Computed values

With r2SCAN, we obtain for ZnCu5Zr6 in Immm a volume of 17.6 Å³ per atom.
With r2SCAN, we obtain for Al4PdYGe2 in R-3m a field gradient Vzz (Y) of 0.94 ×10²¹ V/m², a field gradient's asymmetry (Y) of 0.00, a field gradient Vzz (Pd) of -1.23 ×10²¹ V/m², a field gradient's asymmetry (Pd) of 0.00, a quadrupole coupling size (Pd) of 19.7 MHz and a highest NQR line (Pd) of 5.90 MHz.
Calculations on Pu2KF8 in C2/m with r²SCAN+U yield a plasma frequency of 0.28 eV, a rms Fermi velocity of 0.24 ×10⁵ m/s, a resistivity times mean free path of 161 ×10⁻¹⁶ Ω m², a lowest plasma frequency of 0.12 eV, a highest plasma frequency of 0.40 eV and a resistivity times mean free path along best axis of 85.1 ×10⁻¹⁶ Ω m².
Calculations on Fe5NiO8 in C2/m with HSE06 yield a sizes of the largest moments within atomic spheres (Fe) of 4.00 μB and a sizes of the largest moments within atomic spheres (Ni) of 1.68 μB.
With r²SCAN+U+rVV10, we obtain for FeCd2Rb3Cl9 in C2/m an electron density of states mass of 0.31 m_e, an effective density of conduction states at 300 K of 4.4e+18 per cm³, a distance to the next conduction band of its spin of 0.72 eV, a hole mass of 42 m_e, a hole density of states mass of 12 m_e and an effective density of valence states at 300 K of 1e+21 per cm³.
With r2SCAN, we obtain for PtSc6As2 in P-62m an interband ε2 (0.5 eV) of 37, an interband ε2 (0.75 eV) of 26, an interband ε2 (1 eV) of 27, an interband ε2 (1.25 eV) of 24, an interband ε2 (1.5 eV) of 27 and an interband ε2 (2 eV) of 12.
With r2SCAN, we obtain for Sn2InSc in P4/mmm a states at the Fermi level of 0.53 per eV per atom.
Calculations on Pt2CoO6 in P-31m with r²SCAN+U yield a field gradient Vzz (Co) of 8.33 ×10²¹ V/m², a field gradient's asymmetry (Co) of 0.00, a quadrupole coupling size (Co) of 84.6 MHz, a highest NQR line (Co) of 18.1 MHz, a field gradient Vzz (O) of -9.56 ×10²¹ V/m² and a field gradient's asymmetry (O) of 0.32.
Calculations on Ag2LaCa in P4/mmm with r2SCAN yield a resistivity times mean free path along worst axis of 12.6 ×10⁻¹⁶ Ω m².
With r2SCAN, we obtain for C16 RhZr2 an interband ε2 (0.5 eV) of 80, an interband ε2 (0.75 eV) of 61, an interband ε2 (1 eV) of 36, an interband ε2 (1.25 eV) of 36, an interband ε2 (1.5 eV) of 32 and an interband ε2 (2 eV) of 26.
With r2SCAN, we obtain for MnRaH9 in P63/mmc a mean Bader charge (Ra) of 1.61 e, a mean Bader charge (Mn) of 0.78 e and a mean Bader charge (H) of -0.27 e.
Calculations on Ru5VY2Si2 in P4/mbm with r2SCAN yield a volume of 15.6 Å³ per atom.